unsupported (100) nanosheet comprising 5 cationic layers of orthorhombic Pca21-HfO2, polar c axis, bare surfaces by one-shot HSE06 on r2SCAN+rVV10 orbitals and geometries (remark: this method missed its lab check; the k-mesh can miss a band edge) → ionisation energy (from the bulk band edge, mean of both faces) 8.77 eV
unsupported (101) nanosheet comprising 8 cationic layers of orthorhombic Pca21-ZrO2, c-axis polarization, per 37 Å² cell: 1 extra F⁻ on the positive side, 1 extra H⁺ on the negative side by r2SCAN+rVV10 (remark: the same calculation in HSE06 missed its lab check; sensitive to the arrangement of H; the k-mesh can miss a band edge) → ionisation energy (from the bulk band edge, polarization's positive face) 6.86 eV, ionisation energy (from the bulk band edge, polarization's negative face) 6.20 eV
a free-standing (001) film of 5 cation layers cut from monoclinic (P21/c) Hf0.5Zr0.5O2, Hf and Zr in alternate planes, bare by r2SCAN+rVV10 (remark: the same calculation in HSE06 missed its lab check; the k-mesh can miss a band edge) → ionisation energy (from the bulk band edge, face with the higher vacuum level) 7.72 eV, ionisation energy (from the bulk band edge, face with the lower vacuum level) 7.66 eV